formula  symmetry  case  functional  remark  result
a single Co adatom on α-cristobalite SiO2(101) with 4.9 F per nm²  -  unreacted with the surface  DFT-PBEsol  the same calculation in r2SCAN+rVV10 missed its lab check  binding energy relative to the free atom (positive = bound) 0.16 eV
sublimation of solid Ta4Cl16F4 to gaseous Ta4Cl16F4  -  molecular crystal, space group I-4, 1 formula unit per primitive cell  rev-vdW-DF2  this method missed its lab check on differences between like compounds; probably too high, as the crystal has no thermal expansion or disorder  molar sublimation entropy Δ_subS_m(298 K, 1 bar) 242 J/(mol K)
Si(110), with one H on each top Si atom versus amorphous HfO2 with 6.7 OH per nm²  -  initial uptake of MoO2Cl2 after the inhibitor butanethiol (100 Pa; a layer with a one-molecule gap in each cell wherever it stays), precursor at 10 Pa  transition-state theory on optB88-vdW//r²SCAN+rVV10 (no better than guessing on published processes)  r2SCAN+rVV10 missed its lab check on sticking probabilities; first steps on ideal surfaces, not a film's selectivity; one patch of a glass that a learned potential made; the limits are for a further step that takes 1 s or no time; this approach missed its lab check on selectivity; uptake on H-terminated Si(110) is rough  lower limit of log10 of the uptake rate on H-terminated Si(110) over that on HfO2 (250 °C) -10.5; upper limit of log10 of the uptake rate on H-terminated Si(110) over that on HfO2 (250 °C) -8.9
CuAu-ordered Ga0.5Al0.5As  P-4m2  beryllium-for-aluminum substitution (Be_{Al}), an ordered alloy  HSE06 + a hydrogenic model with r²SCAN's band mass  not checked against measurements  (0/-) thermodynamic transition level above the valence band edge 0.04 eV; (0/-) thermodynamic transition level below the conduction band edge 1.81 eV
gas-phase ion-pair formation e⁻ + Ga(O)Me → GaO⁻ + CH3⁺ + e⁻  -  -  r²SCAN-D4//ωB97X-D3(BJ)  not checked against measurements  thermochemical threshold at 0 K 10.44 eV
antipolar orthorhombic (Pbca) HfO2 with La on 6.25% of the cation sites, Ce on 3.12% of the cation sites and compensating vacancies on 1.56% of the O sites  -  stress-free, one quasi-random Hf29La2CeO63 cell  r²SCAN+rVV10  -  average AIM (Bader) charge of La 2.14 e; average AIM (Bader) charge of Hf 2.73 e; average AIM (Bader) charge of Ce 2.41 e; average AIM (Bader) charge of O -1.36 e
non-crystalline Si3N4 with 4.3 surface NH2 and 4.3 surface NH per square nanometer  -  RuO4 adsorbed on a full inhibitor layer of methanesulfonic acid (bound by MeSO3H + NH2* → CH3SO3* + NH3; 3.4 per nm²), 1.16 nm² cell  HSE06-D3(BJ)//r²SCAN+rVV10  not checked against measurements; one patch of a glass that a learned potential made; the slab has a lower form  adsorption energy for molecular (undissociated) adsorption, negative if favourable -0.60 eV
wurtzite Al0.67Sc0.33N with Zn on 12.5% of the cation sites and compensating vacancies on 4.17% of the N sites  -  stress-free, one quasi-random Al26Sc16Zn6N46 cell, single domain  DFT-PBEsol  the same calculation in r2SCAN+rVV10 missed its lab check  piezoelectric tensor component d33 32.9 pm/V; piezoelectric tensor component d31 -11.5 pm/V; piezoelectric tensor component d15 -2.8 pm/V; thin-film piezoelectric coefficient d33,f along c, substrate-clamped 16.31 pm/V